Simulation summary

B1 ZrN, +3% [111] uniaxial strain | PET-OMAD-S (machine-learned potential) | E_strained − E_unstrained 7.642 meV per atom | uniaxial stress (tension positive) 7.056 GPa